Calculated properties

Calculations on Sn6Cu3Sm2 (I4mm) with DFT-r2SCAN yield a mass density of 7.95 g cm⁻³, a formation energy with respect to competing phases of 8 meV per atom and a DOS at E_F of 0.31 per eV per atom.
With r2SCAN+rVV10, we obtain for YbMgNi4 (F-43m) a mass density of 8.82 g cm⁻³, a formation energy with respect to competing phases of -24 meV per atom, a cohesive energy (E_coh) of 4.21 eV/atom and a DOS at E_F of 1.14 per eV per atom.
Calculations on 3R-TaS2 (R3m) with rev-vdW-DF2 yield a mass density of 7.01 g cm⁻³ and a DOS at E_F of 0.79 per eV per atom. Experimentally, TaS2 (phase not stated) has a density of 6.86 g/cm³.
Calculations on PdSrF4 (I4/mcm) with DFT-r2SCAN yield a mass density of 4.95 g cm⁻³, a formation energy with respect to competing phases of -7 meV per atom and a cohesive energy (E_coh) of 4.41 eV/atom. Measurements on it find a density of 4.97 g/cm³ (KBrF4 type, pycnometry).